(010)-oriented GeSiW surface (Cmcm, No. 63), 8.1 Å film by r²SCAN → density of states within about 0.2 eV of the Fermi level 0.542 states/eV per atom
(112̄0)-oriented AgAl surface (P6̄m2, No. 187), 8.9 Å film by r²SCAN (remark: doubtful) → density of states within about 0.2 eV of the Fermi level 0.412 states/eV per atom